DFT results

Within r²SCAN+U+rVV10, Mn3H13P7O17(10-2) surface [P1] (remark: perhaps lowered by a distortion) is found to have an E_surf of 0.2 J m⁻².
The (001) surface of LuY9Co8Al6 [Pm] was studied in r2SCAN meta-GGA, where its E_surf equals 1.2 J m⁻².
The (101) surface of B2CS [I-42d] was studied in r2SCAN meta-GGA, where its E_surf equals 1.6 J m⁻².
thorium tritelluride(001) surface [P21/m] was studied in r²SCAN+rVV10, where its E_surf equals 0.1 J m⁻².
Within r2SCAN meta-GGA, Au12Cu56Si9(0001) surface [R-3] is found to have an E_surf of 0.8 J m⁻².
Within r2SCAN meta-GGA, the (113) surface of Ni5PtZn2 [P-4m2] is found to have an E_surf of 1.9 J m⁻².
Within DFT (PBEsol), CsCl-type InRh(211) surface is found to have an E_surf of 1.4 J m⁻².
SnIn2ZnSb4(112) surface [I-42m] was studied in r²SCAN+rVV10 (remark: may be polar), where its E_surf equals 0.7 J m⁻².
Within r²SCAN+rVV10, Na2Ge2Se5(310) surface [Cmcm] is found to have an E_surf of 0.3 J m⁻².
Within r2SCAN meta-GGA, ZrTlKF8(110) surface [C2/c] is found to have an E_surf of 0.4 J m⁻².
ScRbTe2(110) surface [I4/mcm] was studied in r²SCAN+rVV10, where its E_surf equals 0.3 J m⁻².
ZnNa2GeTe4(100) surface [I-4] was studied in r2SCAN meta-GGA, where its E_surf equals 0.3 J m⁻².